optB88-vdW run on tetragonal Y5Zn in P4/mmm, tetragonal finished: density of states N(E) averaged over approximately EF ± 0.4 eV = 1.436 states/eV per atom
HSE06 run on LaYSc2Au4In4 in C2/m finished: density of states N(E) averaged over approximately EF ± 0.4 eV = 0.426 states/eV per atom
HSE06 run on cubic Ba3Y in Fm-3m, cubic finished: calculated band-gap energy = 0.0 eV
rev-vdW-DF2 run on trigonal WSn2S2Se4 in P3m1, trigonal (remark: doubtful: it includes the strain energy of another functional's geometry) finished: formation energy from the elements = -0.3 eV/atom
PBEsol run on cubic Ba2LuVO6 in Fm-3m, cubic finished: electron effective mass = 0.82 m_e
rev-vdW-DF2 run on tetragonal Sr3AlIn2 in P4/mmm, tetragonal (remark: doubtful: it includes the strain energy of another functional's geometry) finished: formation energy from the elements = -0.4 eV/atom
PBEsol run on monoclinic Ba2Rh2Si3Ge3 in C2, monoclinic, ε = -2.25% along [001], all other strain components zero finished: density of states N(E) averaged over approximately EF ± 0.2 eV = 0.407 states/eV per atom, total energy per atom referenced to zero strain = 5.180 meV per atom, uniaxial stress (tension positive) = -3.804 GPa
HSE06 run on InGa2P2As in Cm finished: calculated minimum direct energy gap = 1.705 eV, reciprocal of the direction-averaged inverse hole effective mass = 0.193 m_e